Task: estimate the DFT (r2SCAN) result for barium zirconium tin oxide (Ba$_{4}$Zr$_{3}$SnO$_{12}$) [P4/mmm] (under biaxial strain of +2% in the (001) plane).
Answer: elastic strain energy 11.99 meV atom⁻¹ and ⟨σ$_{∥}$⟩ (tension positive) 6.268 GPa

Q: What does DFT (PBEsol) give for TaWGe$_{2}$Si$_{2}$ [C2/m] (under biaxial strain of +3% in the (010) plane)?
A: The elastic strain energy is 26.13 meV atom⁻¹ and the ⟨σ$_{∥}$⟩ (tension positive) is 9.371 GPa.

Q: What does DFT (PBE) give for rutile GeO2 [P42/mnm] (+2% biaxial strain in the (001) plane)?
A: The elastic strain energy is 6.369 meV atom⁻¹ and the ⟨σ$_{∥}$⟩ (tension positive) is 5.364 GPa.

Task: estimate the DFT (PBE) result for a freestanding sheet of titanium tin sulfide (TiSnS$_{4}$) (uniaxially strained by +1.5% along a shortest lattice vector).
Answer: elastic strain energy 1.333 meV atom⁻¹ and σ$_{2D}$ (uniaxial, tensile positive) 0.941 N/m

Q: What does DFT (PBEsol) give for ilmenite-type MgSnO$_{3}$ [R$\bar{3}$] (under biaxial strain of -1.5% in the (0001) plane)?
A: The elastic strain energy is 6.057 meV atom⁻¹ and the ⟨σ$_{∥}$⟩ (tension positive) is -5.492 GPa.

Task: estimate the DFT (PBEsol) result for lanthanum yttrium aluminum oxide (La$_{2}$YAl$_{3}$O$_{9}$) [Cmmm] (under biaxial strain of +2.4% in the (001) plane).
Answer: elastic strain energy 14.01 meV atom⁻¹ and ⟨σ$_{∥}$⟩ (tension positive) 8.843 GPa

Task: estimate the MACE-MPA-0 (machine-learned potential) result for manganese cobalt gallium germanide (Mn$_{3}$Co$_{6}$Ga$_{2}$Ge) [P$\bar{3}$m1] ([11$\bar{2}$0] axis strained by -4.5%, remaining dimensions unchanged).
Answer: elastic strain energy 27.92 meV atom⁻¹ and axial stress under uniaxial loading (tensile positive) -17.65 GPa

Q: What does EAM (force field) give for Fe3Co2Ni [Cmmm] (-1.5% uniaxial strain along [100]) (remark: doubtful: it relaxed to a cell whose proportions differ from the given one's by over 8%)?
A: The elastic strain energy is 1.107 meV atom⁻¹ and the axial stress under uniaxial loading (tensile positive) is -2.025 GPa.